Computed values

Task: estimate the r²SCAN result for orthorhombic NiPt5 (Cmmm).
Answer: plasma frequency 5.55 eV, √⟨v_F²⟩ 4.15 ×10⁵ m/s, ρ_0 × λ 7.70 ×10⁻¹⁶ Ω m², ħω_p,min 5.03 eV, Drude plasma energy (maximum over directions) 6.12 eV and ρ_0λ along the best axis 6.59 ×10⁻¹⁶ Ω m²

Q: What does r²SCAN give for tetragonal TaVPd (P4/nmm)?
A: The plasma frequency is 4.59 eV, the √⟨v_F²⟩ is 3.75 ×10⁵ m/s, the ρ_0 × λ is 9.56 ×10⁻¹⁶ Ω m², the ħω_p,min is 3.42 eV, the Drude plasma energy (maximum over directions) is 5.07 eV and the ρ_0λ along the best axis is 8.07 ×10⁻¹⁶ Ω m².